{"formula": "BaNiZn3", "sg": "Cmcm", "xc": "r2SCAN meta-GGA", "magnitude of the Ni quadrupole coupling constant [MHz]": 15.9, "highest pure quadrupole resonance frequency of nickel [MHz]": 7.95}
{"formula": "ScAlGe2", "sg": "P4/mmm", "xc": "r2SCAN meta-GGA", "magnitude of the Ge quadrupole coupling constant [MHz]": 48.5, "highest pure quadrupole resonance frequency of germanium [MHz]": 7.77}